DFT results

compound  symmetry  case  functional  remark  result
WHf₂SSe₅  Cm, #8  -  DFT-LDA  -  density of states within about 0.2 eV of the Fermi energy 0.480 states/eV per atom
TaC (tantalum monocarbide)  F4̄3m, #216  -  r2SCAN meta-GGA  -  density of states within about 0.2 eV of the Fermi energy 0.318 states/eV per atom; Fermi-surface average of vF 7.666 10⁵ m/s
CdAu4As2  R-3m  -  r2SCAN meta-GGA  doubtful: it relaxed to a cell whose proportions differ from the given one's by over 8%  density of states within about 0.2 eV of the Fermi energy 0.265 states/eV per atom
TiIr₂Ga  I4/mmm, #139  -  HSE12s  -  density of states within about 0.2 eV of the Fermi energy 0.193 states/eV per atom; Fermi-surface average of vF 9.140 10⁵ m/s
Ru₃AgCu₄  Cm, #8  in the Co₃AgCu₄ lattice  DFT (PBEsol)  -  density of states within about 0.2 eV of the Fermi energy 0.887 states/eV per atom
TiTa₄Re₅  P4/mmm, #123  in the TiTa₄Mn₅ lattice  r²SCAN-L  -  density of states within about 0.2 eV of the Fermi energy 0.448 states/eV per atom
Co₃Ni₃Ru₂  Pmmm, #47  -  HSE06 hybrid DFT  -  density of states within about 0.2 eV of the Fermi energy 0.292 states/eV per atom; spin polarization near EF -30.11 %; maximum spin magnetic moment on a single atom 2.226 Bohr magnetons
FePt5  P4/mmm  -  r²SCAN+SOC  -  density of states within about 0.2 eV of the Fermi energy 1.096 states/eV per atom; maximum spin magnetic moment on a single atom 3.297 Bohr magnetons; highest atom-resolved orbital moment mL in absolute value 0.052 Bohr magnetons